DFT results

Task: estimate the rev-vdW-DF2 result for SiCl(ads) on tetragonal MoSi2(112), Si termination (supercell area of 1.24 nm²) (remark: the surface itself rearranges; may be far too high, as forms that rebuild the surface were set aside).
Answer: electron work function at a surface coverage of 4.8 nm⁻² 5.35 eV, mean net charge per adsorbate from Bader analysis, coverage 4.8 per nm² -0.05 e, electron work function at a surface coverage of 6.5 nm⁻² 5.48 eV and mean net charge per adsorbate from Bader analysis, coverage 6.5 per nm² -0.07 e

Q: What does rev-vdW-DF2 give for an adlayer of NO on Ir(211) (1.09 nm² cell)?
A: The electron work function at a surface coverage of 7.3 nm⁻² is 5.47 eV, the mean net charge per adsorbate from Bader analysis, coverage 7.3 per nm² is -0.33 e, the electron work function at a surface coverage of 9.1 nm⁻² is 5.72 eV, the mean net charge per adsorbate from Bader analysis, coverage 9.1 per nm² is -0.33 e, the electron work function at a surface coverage of 11.0 nm⁻² is 5.75 eV and the mean net charge per adsorbate from Bader analysis, coverage 11.0 per nm² is -0.33 e.

Task: estimate the rev-vdW-DF2 result for PtSi(011) (Si termination, axes b < a < c) with a SiCl adlayer (supercell area of 1.58 nm²) (remark: the surface itself rearranges; at best metastable in rev-vdW-DF2).
Answer: electron work function at a surface coverage of 10.1 nm⁻² 5.37 eV and mean net charge per adsorbate from Bader analysis, coverage 10.1 per nm² 0.23 e

Task: estimate the RPBE on rescaled r2SCAN geometries result for a free-standing 0.62 nm diameter [0001] nanowire of TaN in P-6m2 (8 atoms per repeat, as Ta4N4) (remark: this method missed its lab check on elements' work functions; partly reconstructed from the ideal cut).
Answer: workfunction ϕ 3.61 eV

Task: estimate the rev-vdW-DF2 result for CH3 adlayer on the Al/Co-terminated CoAl(110) surface (supercell area of 0.91 nm²).
Answer: electron work function at a surface coverage of 1.1 nm⁻² 4.65 eV, mean net charge per adsorbate from Bader analysis, coverage 1.1 per nm² -0.58 e, electron work function at a surface coverage of 3.3 nm⁻² 4.06 eV, mean net charge per adsorbate from Bader analysis, coverage 3.3 per nm² -0.60 e, electron work function at a surface coverage of 4.4 nm⁻² 3.79 eV and mean net charge per adsorbate from Bader analysis, coverage 4.4 per nm² -0.61 e

Task: estimate the RPBE on rescaled r2SCAN geometries result for a freestanding NW (wire axis ∥ [100], D = 1.01 nm) of molybdenum (Mo) in Im-3m, cubic (16 atoms per unit cell) (remark: this method missed its lab check on elements' work functions).
Answer: workfunction ϕ 3.88 eV

Q: What does rev-vdW-DF2 give for an adlayer of OH on Si-terminated NbSi2(10-12) (1.53 nm² cell) (remark: the surface itself rearranges)?
A: The electron work function at a surface coverage of 13.7 nm⁻² is 3.89 eV and the mean net charge per adsorbate from Bader analysis, coverage 13.7 per nm² is -0.80 e.

Task: estimate the rev-vdW-DF2 result for O adlayer on the Si-terminated NiSi2(111) surface (supercell area of 1.15 nm²) (remark: the surface itself rearranges; at best metastable in rev-vdW-DF2; lies above a mixture of thinner and denser layers in rev-vdW-DF2; may be far too high, as forms that rebuild the surface were set aside).
Answer: electron work function at a surface coverage of 12.2 nm⁻² 6.51 eV and mean net charge per adsorbate from Bader analysis, coverage 12.2 per nm² -1.44 e

Task: estimate the r2SCAN+rVV10 result for O-precovered Ru(0001) (θ_O = 0.25 ML, hcp hollows, 2×2) with F adsorbed at 15.9 atoms/nm² (1.01 nm² supercell) (remark: a rebuilt layer, which a real surface needn't reach; this method missed its lab check on level shifts).
Answer: vacuum level relative to the Fermi level 7.58 eV and shift in work function (ΔΦ) caused by the surface modification 2.29 eV

Task: estimate the rev-vdW-DF2 result for the (100) facet of δ-Ni2Si (b < a < c setting), Ni-terminated, with adsorbed N(CH3)2 (supercell area of 1.05 nm²).
Answer: electron work function at a surface coverage of 1.0 nm⁻² 4.42 eV, mean net charge per adsorbate from Bader analysis, coverage 1.0 per nm² -0.62 e, electron work function at a surface coverage of 1.9 nm⁻² 3.98 eV, mean net charge per adsorbate from Bader analysis, coverage 1.9 per nm² -0.64 e, electron work function at a surface coverage of 2.9 nm⁻² 3.64 eV and mean net charge per adsorbate from Bader analysis, coverage 2.9 per nm² -0.64 e

Q: What does r2SCAN+rVV10 give for epitaxial V lattice-matched in-plane to TiN(111), with a full layer of O at the positions of the next N atoms (3 atomic layers) (remark: an idealized termination)?
A: The vacuum level relative to the Fermi level is 3.74 eV, the shortest distance between the first layer and substrate O atoms is 2.09 Å, the Bader charge per atom in the first layer is 0.66 e, the size of the outermost atomic layer's Hirshfeld spin moment, per atom is 2.58 μ_B and the Ed − EF of the surface layer is 0.87 eV.

Task: estimate the r2SCAN+rVV10 result for a full inhibitor layer of ethanol (bound by EtOH → C2H5O* + ½ H2) on bare (110) face of tungsten (1.48 nm² surface unit cell, packing density 6.7 molecules/nm²).
Answer: electronic work function (eWF) 2.80 eV

Task: estimate the rev-vdW-DF2 result for CH3-covered Al-terminated Al3Ti(110) (supercell area of 1.4 nm²) (remark: the surface itself rearranges; at best metastable in rev-vdW-DF2; may be far too high, as forms that rebuild the surface were set aside).
Answer: electron work function at a surface coverage of 11.4 nm⁻² 4.42 eV, mean net charge per adsorbate from Bader analysis, coverage 11.4 per nm² -0.74 e, electron work function at a surface coverage of 12.9 nm⁻² 4.47 eV, mean net charge per adsorbate from Bader analysis, coverage 12.9 per nm² -0.78 e and electron work function at a surface coverage of 13.6 nm⁻² 4.28 eV

Task: estimate the rev-vdW-DF2//r2SCAN+rVV10 result for initially bare CoSi2(111), ending in a Si-Co-Si trilayer, after adsorbing 0.9 F per nm² (1.10 nm² supercell).
Answer: vacuum level relative to the Fermi level 5.45 eV and shift in work function (ΔΦ) caused by the surface modification 0.15 eV

Q: What does rev-vdW-DF2//r2SCAN+rVV10 give for initially bare Ni(111), after adsorbing 1.6 Cl per nm² (0.62 nm² cell) (remark: r2SCAN+rVV10 missed its lab check on level shifts)?
A: The vacuum level relative to the Fermi level is 5.30 eV and the shift in work function (ΔΦ) caused by the surface modification is -0.05 eV.

Q: What does rev-vdW-DF2 give for an adlayer of NiCp on Ni/Si-terminated NiSi(111) (1.54 nm² cell) (remark: at best metastable in rev-vdW-DF2; a forced packing, past saturation; lies above a mixture of thinner and denser layers in rev-vdW-DF2)?
A: The electron work function at a surface coverage of 4.5 nm⁻² is 4.46 eV and the mean net charge per adsorbate from Bader analysis, coverage 4.5 per nm² is -0.36 e.

Q: What does RPBE on rescaled r2SCAN geometries give for a freestanding NW (wire axis ∥ [100], D = 1.55 nm) of silver (Ag) in Fm-3m, cubic (45 atoms per unit cell) (remark: this method missed its lab check on elements' work functions)?
A: The workfunction ϕ is 4.00 eV.

Task: estimate the rev-vdW-DF2 result for an adlayer of CH3O on Si-terminated TiSi2(111) in the C54 phase (supercell area of 1.36 nm²) (remark: the surface itself rearranges; lies above a mixture of thinner and denser layers in rev-vdW-DF2).
Answer: electron work function at a surface coverage of 4.4 nm⁻² 3.64 eV and mean net charge per adsorbate from Bader analysis, coverage 4.4 per nm² -0.83 e

Q: What does rev-vdW-DF2//r2SCAN+rVV10 give for initially bare Cu(110), after adsorbing 11.2 O per nm² (0.72 nm² cell) (remark: a rebuilt layer, which a real surface needn't reach; r2SCAN+rVV10 missed its lab check on level shifts; r2SCAN+rVV10's magnetism here may be an artefact)?
A: The vacuum level relative to the Fermi level is 5.05 eV and the shift in work function (ΔΦ) caused by the surface modification is 0.32 eV.

Q: What does rev-vdW-DF2 give for Rh(211) bearing an EtCp adlayer (supercell area of 1.07 nm²)?
A: The electron work function at a surface coverage of 0.9 nm⁻² is 4.29 eV, the mean net charge per adsorbate from Bader analysis, coverage 0.9 per nm² is -0.13 e, the electron work function at a surface coverage of 1.9 nm⁻² is 3.79 eV, the mean net charge per adsorbate from Bader analysis, coverage 1.9 per nm² is -0.21 e, the electron work function at a surface coverage of 2.8 nm⁻² is 3.76 eV and the mean net charge per adsorbate from Bader analysis, coverage 2.8 per nm² is -0.26 e.

Task: estimate the RPBE on rescaled r2SCAN geometries result for an unsupported 0.46-nm-thick nanosheet with (111) faces, made of aluminum (Al) in Fm-3m, cubic (2-atomic-layer-thick film) (remark: this method missed its lab check on elements' work functions).
Answer: workfunction ϕ 4.11 eV

Task: estimate the r²SCAN result for an unsupported 1.82-nm-thick nanosheet with (110) faces, made of nickel monoaluminide (NiAl) in Pm-3m, cubic (9-atomic-layer-thick film) (remark: this method missed its lab check on elements' work functions).
Answer: workfunction ϕ 4.86 eV

Q: What does PBEsol on rescaled r2SCAN geometries give for an unsupported 1.04-nm-thick nanosheet with (100) faces, made of ruthenium aluminide (RuAl) in Pm-3m, cubic (7 atomic planes, Al termination on each side, ordered F adsorption on the top surface at 5.6 atoms nm⁻²) (remark: this method missed its lab check on elements' work functions)?
A: The mean work function φ (upper and lower surfaces) is 4.69 eV.

Task: estimate the rev-vdW-DF2 result for CO/Co(0001) (supercell area of 0.85 nm²) (remark: the surface itself rearranges; a forced packing, past saturation).
Answer: electron work function at a surface coverage of 16.5 nm⁻² 7.38 eV and mean net charge per adsorbate from Bader analysis, coverage 16.5 per nm² -0.27 e

Q: What does r2SCAN+rVV10 give for pseudomorphic Al/Pt(110) (1 ML) (remark: the program warned about an electronic state; the slab's magnetism may be an artefact; includes a change of the substrate itself)?
A: The vacuum level relative to the Fermi level is 3.91 eV, the shortest distance between the first layer and substrate Pt atoms is 2.46 Å, the Bader charge per atom in the first layer is 1.96 e and the size of the outermost atomic layer's Hirshfeld spin moment, per atom is 0.00 μ_B.

Task: estimate the rev-vdW-DF2 result for an adlayer of SiH on Sc/Si-terminated ScSi(010) (axes c < a < b) (1.16 nm² cell).
Answer: electron work function at a surface coverage of 0.9 nm⁻² 3.40 eV, mean net charge per adsorbate from Bader analysis, coverage 0.9 per nm² -0.91 e, electron work function at a surface coverage of 3.4 nm⁻² 4.45 eV, mean net charge per adsorbate from Bader analysis, coverage 3.4 per nm² -0.74 e, electron work function at a surface coverage of 4.3 nm⁻² 4.48 eV and mean net charge per adsorbate from Bader analysis, coverage 4.3 per nm² -0.63 e

Task: estimate the r2SCAN+rVV10 result for one Mo atom on free-standing graphene with a four-atom vacancy (one C plus its three nearest neighbours removed) whose 6 rim atoms each carry one H (adsorption site, 74-atom periodic sheet).
Answer: Φ (atom side) 4.03 eV

Task: estimate the r2SCAN+rVV10 result for pseudomorphic V/Ta(110) (2 atomic layers).
Answer: vacuum level relative to the Fermi level 3.65 eV, shortest distance between the first layer and substrate Ta atoms 2.70 Å, Bader charge per atom in the first layer 0.14 e, size of the outermost atomic layer's Hirshfeld spin moment, per atom 2.33 μ_B and Ed − EF of the surface layer 0.79 eV

Task: estimate the r2SCAN+rVV10 result for pseudomorphic Ag/Ir(110) (3 atomic layers).
Answer: vacuum level relative to the Fermi level 4.23 eV, shortest distance between the first layer and substrate Ir atoms 2.83 Å, Bader charge per atom in the first layer 0.08 e, size of the outermost atomic layer's Hirshfeld spin moment, per atom 0.00 μ_B and Ed − EF of the surface layer -4.35 eV

Q: What does r2SCAN+rVV10 give for pseudomorphic Ta/Zr(0001) (3 atomic layers) (remark: the slab's magnetism may be an artefact)?
A: The vacuum level relative to the Fermi level is 4.41 eV, the shortest distance between the first layer and substrate Zr atoms is 2.92 Å, the size of the outermost atomic layer's Hirshfeld spin moment, per atom is 0.76 μ_B and the Ed − EF of the surface layer is 1.16 eV.

Task: estimate the r2SCAN+rVV10 result for one Na atom on free-standing graphene with a four-atom hole (one C and its three neighbours) whose 6 rim atoms each carry one H (where it lands, in a periodic sheet of 74 atoms).
Answer: Φ (atom side) 3.47 eV

Q: What does r²SCAN give for an unsupported 0.65-nm-thick nanosheet with (110) faces, made of zirconium nitride (ZrN) in Fm-3m, cubic (4-atomic-layer-thick film) (remark: this method missed its lab check on elements' work functions; magnetic here, unlike the bulk, perhaps spuriously)?
A: The workfunction ϕ is 3.36 eV.